First-principles data

Na2TiO2F in C2/m by r2SCAN+U → electron mass (along a) 1.7 m_e, electron mass (along b) 3.8 m_e
CdGeAsP in I2_12_12_1 by r2SCAN meta-GGA → electron mass (along c) 0.059 m_e, electron mass (along a) 0.069 m_e, electron mass (along b) 0.076 m_e
NdMnSbO in P4/nmm by r2SCAN meta-GGA → electron mass (in the ab plane) 2.3 m_e, electron mass (along c) 2.7 m_e
K2MgSnTe4 in I-42m by r2SCAN+rVV10 → electron mass (in the ab plane) 0.39 m_e, electron mass (along c) 0.44 m_e